Computed values

Compound	Space group	Case	Theory	Result
PdNiGaAs	Pmn21	(010) surface, 11.3 Å film	r2SCAN	mean nearest-neighbor separation 2.400 Å; vertical distance between the film's topmost and bottommost nuclei 10.29 Å; shortest interatomic distance 2.314 Å
Ga₃PAs₂ (010)	Imm2	film 12.0 angstroms in thickness	PBE	mean nearest-neighbor separation 2.412 Å; vertical distance between the film's topmost and bottommost nuclei 10.49 Å; shortest interatomic distance 2.358 Å
ordered HfSTe₀.₅Se₀.₅	-	ultrathin sheet	r2SCAN	mean nearest-neighbor separation 2.619 Å; out-of-plane distance between the outermost atoms 3.785 Å; lattice parameter along the a axis 7.503 Å; b-axis length 12.97 Å; mean nearest-neighbour (NN) distance of selenium for a coordination number of 3 2.669 Å; mean nearest-neighbour (NN) distance of tellurium for a coordination number of 3 2.875 Å
bcc V (311)	-	film 5.0 angstroms in thickness	PBE	mean nearest-neighbor separation 2.325 Å; vertical distance between the film's topmost and bottommost nuclei 3.947 Å; shortest interatomic distance 2.229 Å
HfO2	Pca21	(100) surface, 7.8 Å film	PBEsol	mean nearest-neighbor separation 1.987 Å; vertical distance between the film's topmost and bottommost nuclei 7.281 Å; shortest interatomic distance 1.956 Å
NbKS₂ (112̄0)	P6₃/mmc	film 3.4 angstroms in thickness	PBEsol	mean nearest-neighbor separation 2.620 Å; vertical distance between the film's topmost and bottommost nuclei 2.747 Å; shortest interatomic distance 2.434 Å
Ti3Ta2NbC6	C2/m	(100) surface, 9.3 Å film	PBE	mean nearest-neighbor separation 2.137 Å; vertical distance between the film's topmost and bottommost nuclei 7.812 Å; shortest interatomic distance 2.057 Å
GeCrTe₃	R3̄	ultrathin sheet, 1 monolayer	r2SCAN+D3(BJ)	mean nearest-neighbor separation 2.584 Å; out-of-plane distance between the outermost atoms 3.473 Å; lattice parameter along the a axis 6.851 Å